DFT results

Ga2O3 (C2/m), β-gallia-type structure, axes b < c < a, β = 104°, in tension along [100], other stresses relaxed
functional: PBEsol
true tensile stress σ at ε = 10.4%: 11.4 GPa
true tensile stress σ at ε = 11.2%: 11.2 GPa
true tensile stress σ at ε = 12.5%: 10.1 GPa

Si (Fd-3m, cubic), ordered substitutional alloy with Pb occupying 1/16 of the Si sites, neutral Si15Pb cell of symmetry F-43m, in tension along [111], other stresses relaxed
functional: r²SCAN
true tensile stress σ at ε = 15%: 17.7 GPa
true tensile stress σ at ε = 16.5%: 17.9 GPa
true tensile stress σ at ε = 17.5%: 17.8 GPa
true tensile stress σ at ε = 18.8%: 17.3 GPa
true tensile stress σ at ε = 20%: 16.8 GPa

NbAl3 (I4/mmm), D022 structure, in tension along [110], other stresses relaxed
functional: PBEsol
true tensile stress σ at ε = 15%: 24.5 GPa
true tensile stress σ at ε = 17.5%: 25.5 GPa
true tensile stress σ at ε = 20%: 25.8 GPa
true tensile stress σ at ε = 22.5%: 25.0 GPa

Ge (Fd-3m), ordered alloy with Sn on 1 of 8 Ge sites, neutral Ge7Sn cell of symmetry P-43m, in tension along [111], other stresses relaxed
functional: PBEsol
true tensile stress σ at ε = 15%: 11.8 GPa
true tensile stress σ at ε = 17.5%: 12.0 GPa
true tensile stress σ at ε = 20%: 11.9 GPa
true tensile stress σ at ε = 22.5%: 11.8 GPa
true tensile stress σ at ε = 25%: 11.4 GPa